Simulation summary

BaAg2Al, (11-20) film, ~11 Å thick, indexed on the ordered crystal's axes, outermost Ag replaced by Au by BLYP => density of states within about 0.2 eV of the Fermi level 0.709 states/eV per atom
MnAu2Sn6 [Immm] by r2SCAN => magnetic moment 0.35 μB per atom
half-Heusler HfRuSb, neutral hafnium-on-antimony antisite (Hf_Sb), 24-atom supercell, referenced to the pure elements by PBEsol+SOC => formation energy 0.35 eV
orthorhombic Ta2MoZnGa [Pmc21] by AM05 (remark: doubtful: it includes the strain energy of another functional's geometry) => formation energy -0.10 eV per atom
orthorhombic Co3IrAlGa3 [Pmmm] by PBEsol => bulk modulus 211 GPa
rhombohedral Pt4Ni3 [R3], neutral platinum-on-nickel antisite (Pt_Ni), platinum-rich, 28 atoms/cell by PET-OMat-S (machine-learned potential) => formation energy -0.03 eV
VNbO4 [P-421m], (100) surface, 7.0 Å film by r2SCAN => calculated band gap 0.68 eV
Nb5Te [Cmmm], (010) surface, 13.7 Å film by TASK => work function 4.49 eV
hexagonal Hf6AlAs2(10-10) surface [P-62m], d_slab = 6.3 Å by TM => calculated band gap 0.00 eV
orthorhombic CoNi2Te2(010) surface [Ibam], d_slab = 5.2 Å by HSE06 => calculated band gap 0.00 eV
orthorhombic Li2ZrCoCu2Al3 [Amm2] by r2SCAN => density 4.720 g/cm³, mean distance to the nearest neighbour 2.512 Å, lattice constant a 2.854 Å, lattice constant b 12.83 Å, lattice constant c 7.150 Å, mean distance from Li to its 15 nearest neighbours 2.922 Å
monoclinic Mg3LuSc2N3O3 [C2/m] by HLE16 => mean electronic relative permittivity 6.019, long-wavelength refractive index (mean over directions) 2.453
SrCaRhGa, (11-20) film, about 11 Å thick (on the ordered crystal's own axes) by HSE06 => calculated band gap 0.00 eV
MgCdZn4Te6 [Pmm2], neutral Te interstitial, 24-atom cell by HSE06 => calculated widest gap near the Fermi level 1.463 eV, calculated gap between filled and empty levels 1.463 eV
monoclinic SnGe5 [P21], neutral hydrogen interstitial (H_i), tin-rich, 24 atoms/cell by HSE06 (remark: doubtful: it includes the strain energy of another functional's geometry) => formation energy 0.90 eV
AlPS4 [C2/m], sheet, 2 layers by r2SCAN+D3(BJ) => calculated band gap 2.43 eV